First-principles data

With DFT-r2SCAN, we obtain for Cd-doped SiGe (F-43m, 6.25% of Si sites substituted, 1.5×10²¹ cm⁻³) (chemically ordered alloy, periodic neutral impurities, r2SCAN lattice of the undoped host) (remark: not checked against measurements) a mean stress-free linear lattice strain of 0.495 %, a solute lattice expansion coefficient (linear strain per solute number density) of 3.38 Å3 and a calculated ΔE_g from dopant-induced strain only of 0.023 eV.

With DFT-r2SCAN, we obtain for ZnTe (F-43m) with Cl on 3.12% of the Te sites (5.6×10²⁰ cm⁻³) (periodic array of neutral dopants, at the undoped r2SCAN+rVV10 lattice) (remark: not checked against measurements) a mean stress-free linear lattice strain of -0.024 %, a solute lattice expansion coefficient (linear strain per solute number density) of -0.42 Å3 and a calculated ΔE_g from dopant-induced strain only of 0.004 eV.

Calculations on AlN (P63mc) with Si on 2.78% of the Al sites (1.3×10²¹ cm⁻³) (periodic array of neutral dopants, at the undoped r2SCAN lattice, site symmetry m) with DFT-r2SCAN (remark: not checked against measurements; another form is close in energy, and other methods may prefer it) yield a mean stress-free linear lattice strain of -0.051 %, a lattice strain Δc/c₀ at zero stress of 0.244 %, a strain normal to the c axis if the cell were allowed to relax of -0.199 %, a solute lattice expansion coefficient (linear strain per solute number density) of -0.38 Å3 and a calculated ΔE_g from dopant-induced strain only of 0.038 eV.

With DFT-r2SCAN, we obtain for Ge-doped GaP (F-43m, 6.25% of P sites substituted, 1.5×10²¹ cm⁻³) (periodically doped with neutral impurities, r2SCAN cell parameters from before doping) (remark: not checked against measurements) a mean stress-free linear lattice strain of 0.274 %, a solute lattice expansion coefficient (linear strain per solute number density) of 1.77 Å3 and a calculated ΔE_g from dopant-induced strain only of 0.014 eV.